Computed values

- trigonal S2 Se2 Ta1 W1 (P3m1, trigonal), neutral Se vacancy (V(Se)) (next to 3 Ta), 24-atom supercell: vdW-DF-C09 density of states within about 0.4 eV of the Fermi energy 0.200 states/eV per atom
- orthorhombic Al2 Co1 Hf1 (Cmcm, orthorhombic): r2SCAN average volume per atom 15.3 Å3/atom
- monoclinic Cu2 Mg1 S1 Si1 Te3 (Pc, monoclinic): HSE06 theoretical electronic band gap 1.79 eV
- (001)-oriented monoclinic Hf1 O4 Sn1 surface (P2/c, monoclinic), thickness t = 10.5 Å: r2SCAN+D3(BJ) conduction band minimum below the vacuum level 4.03 eV
- rhombohedral C5 Hf1 Mo1 Zr3 (R3m, rhombohedral), B-on-C substitution (B(C)) (site 3 of 5), site fraction 1/15: BEEF-vdW (remark: doubtful: it includes the strain energy of another functional's geometry) ΔE_sub 1.15 eV
- BaMg3La2 (P4/mmm), (101) surface, 11.4 Å film: r2SCAN theoretical electronic band gap 0.00 eV
- orthorhombic Hf2 O8 Ti1 V1 (Pmmm, orthorhombic), neutral Ti-on-Hf antisite defect (Ti(Hf)) (site 2 of 2), 36-atom host supercell, chemical potentials taken from the elemental phases: PBEsol formation energy E_f 1.09 eV
- orthorhombic As3 Ga3 In1 Sb1 (Pmm2, orthorhombic): PBEsol (remark: doubtful: two programs disagree under PBEsol) average volume per atom 25.5 Å3/atom
- orthorhombic Cs1 Mg1 Rb1 Sn1 (Amm2, orthorhombic), Sb-on-Sn substitution (Sb(Sn)) (site 1 of 2), site fraction 1/8: r2SCAN unit-cell edge length a 6.691 Å, lattice constant b 11.82 Å, c 9.225 Å, average distance from the dopant site to its 2 nearest neighbors 2.800 Å, change in cell volume per atom -0.589 %
- In2Al2P3As (P3m1), (11-20) surface, 10.1 Å film: HSE06 conduction band minimum below the vacuum level 3.62 eV
- orthorhombic N4 Si1 Sn1 Zn2 (Pmn2_1, orthorhombic), Bi-on-Si substitution (Bi(Si)), site fraction 1/4: HSE06 theoretical largest energy gap near the Fermi level 0.919 eV, theoretical highest occupied to lowest unoccupied eigenvalue gap 0.284 eV, total spin magnetic moment of the cell 1 μ_B, largest local spin magnetic moment μ_spin 0.171 μ_B
- InAl4PAs4 (Cm): PET-OMAD-S+D3(BJ) (machine-learned potential) G_VRH 34.17 GPa, Young's modulus (Voigt–Reuss–Hill average) 88.50 GPa, νH 0.295, hardness (Vickers, empirical estimate) 5.159 GPa, longitudinal wave velocity of the polycrystalline aggregate 5.383 km/s, polycrystalline transverse sound velocity 2.902 km/s
- (110)-oriented orthorhombic Mo4 Nb1 W2 surface (Fmmm, orthorhombic), thickness t = 3.9 Å: r2SCAN+SOC density of states within about 0.2 eV of the Fermi energy 0.923 states/eV per atom
- tetragonal La5 Mg4 Sr1 (P4/mmm, tetragonal), Ca-on-La substitution (Ca(La)) (8-fold site), site fraction 1/20: SevenNet-l3i5 (machine-learned potential) (remark: doubtful: it relaxed to a cell whose proportions differ from the given one's by over 8%) ΔE_sub 0.05 eV
- rhombohedral Mg1 P1 Sn1 (R-3m, rhombohedral): rVV10 density of states within about 0.2 eV of the Fermi energy 0.037 states/eV per atom
- tetragonal Au1 P5 Sr8 (I-4, tetragonal), neutral Sr vacancy (V(Sr)) (site 2 of 2), 28-atom host supercell, chemical potentials taken from the elemental phases: MS1 (remark: doubtful: it includes the strain energy of another functional's geometry) formation energy E_f 3.39 eV
- orthorhombic Mg2 O3 Zn1 (Cmc2_1, orthorhombic): MACE-MPA-0 (machine-learned potential) heat of formation -2.37 eV atom⁻¹
- Ba3Zr2PbO9 (P-3m1), Sc substituting for Zr, 1 in 6: PBEsol ΔE_sub 2.53 eV
- trigonal S2 Se6 Sn3 Ti1 (P3m1, trigonal), Al-on-Ti substitution (Al(Ti)), site fraction 1/4: HSE06+D3(BJ) (remark: doubtful: it includes the strain energy of another functional's geometry) ΔE_sub 2.00 eV
- (001)-oriented orthorhombic Pt3 W1 surface (Pmmn, orthorhombic), thickness t = 9.7 Å: PBEsol specific surface energy 2.16 J/m²
- tetragonal Co4 Ti5 W1 (P4/mmm, tetragonal): PBEsol density of states within about 0.2 eV of the Fermi energy 1.034 states/eV per atom, G_VRH 55.48 GPa, Young's modulus (Voigt–Reuss–Hill average) 152.1 GPa, elastic stiffness constant C11 252.9 GPa, elastic stiffness constant C12 199.7 GPa, elastic stiffness constant C13 135.2 GPa
- Ag8In2Sn (P-1): r2SCAN unit-cell edge length a 4.230 Å, lattice constant b 6.668 Å, c 7.866 Å
- orthorhombic Ga3 N2 P1 (Imm2, orthorhombic): HSE06 theoretical electronic band gap 0.96 eV
- trigonal SrTa2O6 (strontium metatantalate) (P-31m, trigonal), (10-11) facet, thickness t = 10.4 Å: r2SCAN+rVV10 specific surface energy 0.92 J/m²